Simulation summary

| Formula | Space group | Theory | Result |
|---|---|---|---|
| V2MnPd6 | C2/m | r2SCAN | average DOS within approximately ±0.2 eV of the Fermi level 0.851 states/eV per atom; spin polarization around the Fermi energy 17.18 %; largest atomic spin magnetic moment 4.083 μB |
| orthorhombic LaLu₂NbO₇ | Cmcm | CAM-B3LYP | calculated energy band gap 7.66 eV |